the second transition state in the aqueous cleavage of the Si-O bond of Si(CH3)2-O in the ring Si(CH3)2O(SiH2O)3 (a cluster model of a low-k organosilicate) by acid hydrolysis with H3O⁺, 3 further explicit waters, etchant at 1 mol/L, associative path; at this point: Si-O breaks and H transfer by B3LYP-D4/C-PCM => Si-O distance (bond to the leaving group) 2.265 Å, magnitude of the imaginary frequency 53 cm-1
N2O adsorbed on Mo(110) precovered with 2.9 (CH3)3CN per nm², 1.75 nm² cell by rev-vdW-DF2 (remark: this method missed its lab check on clean surfaces; an adsorbed state may be short-lived; it may split as it lands) => adsorption energy (negative if bound) -2.41 eV